crystal & space group & theory & result \\
\hline
Sr4BiNTe & Cmcm & r2SCAN+rVV10 & electron DOS mass m_de 0.36 mₑ; conduction-band effective DOS at room temperature 5.5e+18 cm⁻³; gap to the next-higher conduction band 0.52 eV; m_h* 0.52 mₑ; hole DOS effective mass 0.66 mₑ; effective DOS N_v (T = 300 K) 1.4e+19 cm⁻³ \\
Pd₄BBi & C2/c, No. 15 & r²SCAN & elastic tensor component C46 2.7 GPa \\
FeRuP & Pnma & r²SCAN & average Bader volume per Fe atom 9.3 Å^3; average Bader volume per Ru atom 13.8 Å^3; average Bader volume per P atom 12.3 Å^3 \\
IrRu₂ & Pnma, No. 62 & r²SCAN & optical absorption per unit volume of a small spherical particle in water between 400 and 700 nm 5.6 μm²/μm³; optical absorption per unit volume of a small spherical particle in water between 700 and 1350 nm 3.2 μm²/μm³ \\
Sn₄NiBa₃ & Pmmn, No. 59 & r²SCAN & interband part of Im ε(ω) at a photon energy of 0.5 eV 31; interband part of Im ε(ω) at a photon energy of 0.75 eV 21; interband part of Im ε(ω) at a photon energy of 1 eV 18; interband part of Im ε(ω) at a photon energy of 1.25 eV 18; interband part of Im ε(ω) at a photon energy of 1.5 eV 17; interband part of Im ε(ω) at a photon energy of 2 eV 11 \\
Ir₂BaAsP & I4mm, No. 107 & r²SCAN & plasma energy 4.18 eV; square root of the mean-square Fermi velocity 5.18 ×10⁵ m/s; ρ·λ 15.5 ×10⁻¹⁶ Ω m²; minimum plasma frequency 4.16 eV; Drude plasma energy (maximum over directions) 4.19 eV; electrical resistivity times electron mean free path (ρ·λ) for transport along the best axis 15.5 ×10⁻¹⁶ Ω m² \\
pyrochlore Mn₂Y₂O₇ & - & r2SCAN+U & effective DOS N_v (T = 300 K) 2.9e+20 cm⁻³; energy separation to the next valence band of the same spin 0.00 eV; E_VBM − E_VBM(opposite spin) 0.01 eV \\
LuV6Sn6 & P6/mmm & r²SCAN & density of states at the Fermi energy 0.30 per eV per atom \\
Sr4NiRh2C5 & C2/m & r²SCAN & elastic tensor component C11 118 GPa; elastic tensor component C12 34.7 GPa; elastic tensor component C13 85.9 GPa; elastic tensor component C22 130 GPa; elastic tensor component C23 40.3 GPa; elastic tensor component C33 106 GPa \\
Sr3MgRu2O9 & P-3m1 & r²SCAN & formation energy from the elements -2.34 eV/atom \\
Na3Sr2PaSe6 & C2/m & r2SCAN+rVV10 & splitting of the top two valence bands 0.17 eV \\
AlAu₃Cu₄ & Immm, No. 71 & r²SCAN & elastic tensor component C11 175 GPa; elastic tensor component C12 139 GPa; elastic tensor component C13 145 GPa; elastic tensor component C22 205 GPa; elastic tensor component C23 133 GPa; elastic tensor component C33 196 GPa \\